CaCuZnSi<sub>2</sub> (I-4m2) was studied in r²SCAN, where its number of electrons in occupied 3d states per Cu atom equals 9.7, its mean energy of the filled copper 3d states measured from the Fermi level equals -3.62 eV, its number of electrons in occupied 3d states per Zn atom equals 9.9, its mean energy of the filled zinc 3d states measured from the Fermi level equals -7.97 eV, its number of electrons in occupied 3p states per Si atom equals 3.7 and its mean energy of the filled silicon 3p states measured from the Fermi level equals -3.35 eV. TiFeCoZn (Pmmm) was studied in r²SCAN, where its calculated electronic band gap equals 0.0 eV. Within r²SCAN, Sc<sub>11</sub>Pd<sub>4</sub>Al<sub>9</sub> (Cmmm) is found to have an unscreened free-carrier plasma energy ħω_p of 2.70 eV, a lowest unscreened intraband plasma energy over electric-field directions of 1.52 eV, a ħω of the lowest plasmon of 13.54 eV, a Q<sub>LSP</sub> (−ε′/ε″) at 633 nm of 0.02, an opaque-surface solar absorptance α<sub>sol</sub> of 42 % and a visible light transmission (VLT) through a 10 nm film of 21 %. LiLa2Fe2Po2O12 (P3) was studied in r2SCAN+U, where its ΔE<sub>f</sub> equals -2.0 eV per atom. CsRbSe3 (Cmc21) was studied in r2SCAN with spin–orbit coupling, where its valence-band spin splitting equals 7 meV and its conduction-band spin splitting equals 0.00 meV. Within HSE, La2PdPtO6 (C2/m, No. 12) is found to have a calculated direct band gap of 2.33 eV, a calculated E<sub>g</sub> (with SOC) of 2.36 eV and a calculated direct gap E<sub>g</sub>,dir with spin-orbit coupling included of 2.36 eV. La<sub>2</sub>Au<sub>3</sub> (I4/mmm) was studied in r²SCAN, where its ΔE<sub>f</sub> equals -0.8 eV per atom. Within r²SCAN, BaFeNiP<sub>2</sub> (I-4m2) is found to have a ΔE<sub>f</sub> of -0.9 eV per atom.